Simulation summary

r²SCAN predicts that an antimony substitutional on germanium in Cd₂GeAs₄ (space group Pnma, No. 62) (sublattice concentration 1/4) has a length of lattice vector a of 7.328 Å, a unit-cell edge length b of 7.575 Å, a length of lattice vector c of 12.76 Å, an avg. dopant–NN distance (4 neighbors) of 2.679 Å and a relative change in mean atomic volume of 2.003 %.
GGA-PBEsol predicts that In substituting for Ag in Mo5Ag2 (space group I4/mmm) (1 in 10) has a DOS near EF (about ±0.4 eV) of 0.773 states/eV per atom.
LDA+U predicts that a (101̄0)-oriented surface of AuCoS₂ (space group R3̄m, No. 166) (slab thickness = 5.7 Å) (remark: doubtful: it includes the strain energy of another functional's geometry) has a γ_surf of 1.25 J/m².
LDA gives neutral antisite magnesium on the aluminum sublattice (site 1 of 2) in low cordierite Mg₂Al₄Si₅O₁₈ (58-atom host supercell) a calculated widest DOS gap near the Fermi level EF of 4.815 eV and a calculated occupied-unoccupied gap of 0.000 eV.
HSEsol+SOC gives a (110)-oriented surface of MgRuGa (space group I4mm, No. 107) (slab thickness = 9.0 Å) a DOS near EF (about ±0.2 eV) of 0.385 states/eV per atom.
MACE-MPA-0+D3(BJ) (machine-learned potential) predicts that a (010)-oriented surface of gadolinium pyrosilicate (Gd₂Si₂O₇) (space group P2₁/c, No. 14) (slab thickness = 5.5 Å) has a γ_surf of 1.35 J/m².
mBEEF predicts that a (001)-oriented surface of KTlCl₄ (space group I4₁/a, No. 88) (slab thickness = 11.3 Å) (remark: doubtful: it includes the strain energy of another functional's geometry) has a γ_surf of 0.12 J/m².
LDA predicts that a magnesium substitutional on arsenic in AsOF (space group P2₁/c, No. 14) (sublattice concentration 1/8) has a total spin moment per cell of 1 μB and a highest spin magnetic moment among all atomic sites of 0.428 μB.
r²SCAN gives a (001)-oriented surface of AuCuIn (space group I4/mmm, No. 139) (slab thickness = 20.4 Å) a nearest-neighbor distance averaged over all atoms of 2.699 Å, a separation of the film's two opposite outermost atomic planes of 17.90 Å and a minimum nearest-neighbour distance of 2.640 Å.
r²SCAN predicts that a (110)-oriented surface of Sc₂FePt (space group P4/mmm, No. 123) (slab thickness = 9.0 Å) has a γ_surf of 1.33 J/m².
GGA-PBEsol gives VB₃ (space group R3̄m, No. 166) a lowest optical-branch frequency at the BZ center (negative for an imaginary mode) of 229.7 cm-1.
GGA-PBEsol predicts that a (110)-oriented surface of NbW₃Mo₂ (space group P4/mmm, No. 123) (slab thickness = 8.9 Å) has a DOS near EF (about ±0.2 eV) of 0.686 states/eV per atom.
GGA-PBEsol gives HfZrNb₂Sn₂ (space group I4mm, No. 107) a DOS near EF (about ±0.2 eV) of 0.545 states/eV per atom, a VRH shear modulus G of 42.56 GPa, a polycrystalline Young's modulus (Hill) of 115.7 GPa, a c11 of 158.3 GPa, a c12 of 140.4 GPa and a c13 of 98.58 GPa.
vdW-DF-C09 predicts that a tellurium substitutional on selenium (site 3 of 3) in TiMo₃S₅Se₃ (space group P3m1, No. 156) (sublattice concentration 1/9) has a DOS near EF (about ±0.4 eV) of 0.166 states/eV per atom.
GGA-PBEsol predicts that Ga substituting for Zn (next to 1 S and 3 Se) in MgZnSSe (space group Pm) (12.5% Ga) has a total spin moment per cell of 0.925 μB and a highest spin magnetic moment among all atomic sites of 0.229 μB.
GGA-PBEsol gives Pd₂Ni₅ (space group R3̄m, No. 166) a DOS near EF (about ±0.4 eV) of 1.490 states/eV per atom, a spin polarisation in the vicinity of the Fermi level of -62.87 % and a highest spin magnetic moment among all atomic sites of 0.750 μB.
r²SCAN predicts that Zr2CuAuIn2 (space group P-4m2) has a formation energy referenced to the F4̄3m phases of ZrAuIn and ZrCuIn of 12.32 meV per atom.
HSE12s+SOC gives neutral antisite nickel on the zirconium sublattice in Zr₃Ni₄Si₂ (space group P31m, No. 157) (27-atom host supercell) a DOS near EF (about ±0.4 eV) of 0.525 states/eV per atom.
r²SCAN gives a platinum substitutional on gold in Mg₃Au₂Zn (space group P4/mmm, No. 123) (sublattice concentration 1/16) a substitution energy of -0.64 eV.
SevenNet-0 (machine-learned potential) gives Ca₂Pd₂Cu (space group Fdd2, No. 43) an atomic volume of 21.3 Å3/atom.
PET-OMat-S (machine-learned potential) predicts that BaIrAl2In2 (space group Pmc21) has an atomic volume of 24.0 Å3/atom.
HSE12s+SOC gives a (100)-oriented surface of Ca₂MgAsSb (space group Cmc2₁, No. 36) (slab thickness = 8.8 Å) an electron affinity of 2.88 eV.
HISS gives a (110)-oriented surface of Hf₅Mn₄Ga (space group P4/mmm, No. 123) (slab thickness = 4.5 Å) a work function of 4.35 eV.
r²SCAN gives CaSn₂Te₃ (space group P3̄m1, No. 164) a conduction-band effective mass of 0.19 m_0.